DFT results

crystal	space group	theory	plasma frequency [eV]	r.m.s. Fermi speed [×10⁵ m/s]	figure of merit ρ0λ [×10⁻¹⁶ Ω m²]	minimum plasma energy ħω_p [eV]	largest principal value of ωp [eV]	ρ0λ along the best axis [×10⁻¹⁶ Ω m²]
HgLi₄Mg₂Tl	P-4m2, #115	r2SCAN	6.11	9.55	12.9	5.65	6.32	12.0
HfTi5C3	C2/m	r2SCAN	3.28	3.06	15.1	2.94	3.53	12.7
Hf₂Ir₃Zr	Cmmm, #65	r2SCAN	5.64	5.79	9.59	5.06	6.42	7.25
Au₂InMg₃	P4/mmm, #123	r2SCAN	8.10	12.8	10.1	8.00	8.15	10.0